Simulation summary

TaSi5C5Sn (Cm); GGA-PBEsol; average nearest-neighbor distance at the 4-coordinate Ta site: 2.253 Å
TaLi<sub>7</sub>As<sub>4</sub> (#15); r2SCAN meta-GGA; average nearest-neighbor distance at the 4-coordinate Ta site: 2.468 Å
TaSi5Ge6 (C2); GGA-PBEsol; average nearest-neighbor distance at the 4-coordinate Ta site: 2.517 Å
silver tantalate (#15); GGA-PBE; average nearest-neighbor distance at the 4-coordinate Ta site: 1.887 Å